Simulation summary

compound	space group	theory	independent-particle birefringence Δn in the long-wavelength limit	static refractive index in the independent-particle approximation
Cl2 I1 Si6	C2/m, #12	r2SCAN+rVV10 with independent particles and HSE06's gap, at long wavelengths	0.057	2.64